We ran rev-vdW-DF2//r2SCAN+rVV10 on the removal of one surface atom as SiBr(g) on Si(100)-(2×1):H (one H on each dimer atom) with 6.8 H per nm² replaced by Br (cell area 1.18 nm²) (remark: not checked against measurements; an upper bound) and found that its energy of removal at the most favourable site found, using surface ligands where any are needed is 5.69 eV.

When the removal of one surface atom as GeBr3(g) on Br adsorbed on clean Ge(100)-p(2×2) with tilted dimers, 9.4 atoms/nm² (cell area 1.28 nm²) is calculated with HSE06//r2SCAN+rVV10 (remark: not checked against measurements; a rebuilt layer, which a real surface needn't reach; an upper bound), the energy of removal at the most favourable site found, using surface ligands where any are needed is 1.25 eV.

We ran RPBE//r2SCAN+rVV10 on the removal of one surface atom as SiCl4(g) on initially clean β-Si₃N₄(10-10) surface after adsorption of 6.8 HCl molecules per nm² (cell area 1.32 nm²) (remark: not checked against measurements; a rebuilt layer, which a real surface needn't reach; an upper bound) and found that its energy of removal at the most favourable site found, using surface ligands where any are needed is 1.26 eV.

When the removal of one surface atom as GaBr3(g) on (0001)-oriented GaN with OH (θ = 0.75) and H₂O (θ = 0.25) on separate top Ga atoms, after Br-for-OH substitution at an areal density of 5.7 × 10¹⁴ cm⁻² (cell area 1.05 nm²) is calculated with HSE06//r2SCAN+rVV10 (remark: not checked against measurements; a rebuilt layer, which a real surface needn't reach; an upper bound; the polar slab has an unscreened field; the starting surface has a lower form), the energy of removal at the most favourable site found, using surface ligands where any are needed is 3.16 eV.

When the removal of one surface atom as H2O(g) on hydroxylated wz-ZnO(0001) with a bridging OH density of 5.6 nm⁻², after HF adsorption to 5.5 nm⁻² (cell area 1.08 nm²) is calculated with HSE06//r2SCAN+rVV10 (remark: not checked against measurements; a rebuilt layer, which a real surface needn't reach; an upper bound; the polar slab has an unscreened field), the energy of removal at the most favourable site found, using surface ligands where any are needed is 1.18 eV.

When the removal of one surface atom as Ti(g) on initially bare TiN(100) after substitution of 5.6 N per nm², each by 2 O (cell area 0.71 nm²) is calculated with rev-vdW-DF2//r2SCAN+rVV10 (remark: not checked against measurements; a rebuilt layer, which a real surface needn't reach; an upper bound), the energy of removal at the most favourable site found, using surface ligands where any are needed is 8.23 eV.

When the removal of one surface atom as AlCl3(g) on hydroxylated α-Al₂O₃(0001) with 15.3 × 10¹⁴ bridging OH cm⁻² and 4.4 × 10¹⁴ adsorbed HCl cm⁻² (cell area 1.37 nm²) is calculated with rev-vdW-DF2//r2SCAN+rVV10 (remark: not checked against measurements; an upper bound), the energy of removal at the most favourable site found, using surface ligands where any are needed is 3.49 eV.

When the removal of one surface atom as LaBr3(g) on rearranged hexagonal La₂O₃(0001) surface, hydroxylated with OH groups, with 5.0 Br/nm² substituted one-for-one for OH (cell area 1.20 nm²) is calculated with rev-vdW-DF2//r2SCAN+rVV10 (remark: not checked against measurements; a rebuilt layer, which a real surface needn't reach; an upper bound), the energy of removal at the most favourable site found, using surface ligands where any are needed is 5.50 eV.